Computed values

According to GW (G₀W₀@r2SCAN), silicon carbide [P4_2/mnm] has a calculated band gap of 3.29 eV. In the lab, SiC (3C) shows a band gap of 2.3 eV (indirect; same value listed for 0 K and room temperature). According to r2SCAN+U, Na3Dy4BiCu24O32 [Im-3] (remark: 4f levels left out) has a calculated band gap of 0.00 eV. At the PBEsol level, Cs2BaZn4Ga4Sb8O32 [P-4] shows a calculated band gap of 1.61 eV. At the HSE06 level, ZnAl2P2S [P3m1] shows a calculated band gap of 2.00 eV. At the HSE06 level, W16O47(O2) [P1] shows a calculated band gap of 2.52 eV. According to r2SCAN, CrZr31O15N33 [P1] has a calculated band gap of 0.99 eV. At the r2SCAN level, L12 TaRh3 [Pm-3m] shows a calculated band gap of 0.00 eV. According to DD-r2SCANH with spin-orbit coupling, gallium(III) sulfide [Imm2] has a calculated band gap of 3.83 eV. Experiment gives Ga2S3 (Cc) a band gap of 3.2 eV. According to HSE06, Lu2Sn2O7 [Fd-3m] has a calculated band gap of 4.39 eV. At the GW (G₀W₀@r2SCAN) level, zinc hydride [I-42d] shows a calculated band gap of 5.56 eV. At the HSE06 level, Ba24Zr3RuO31S [Pmm2] shows a calculated band gap of 2.33 eV. According to GW (G₀W₀@r2SCAN), Sr3Ca(O2)4 [I4/mcm] (start: r²SCAN) has a calculated band gap of 6.14 eV.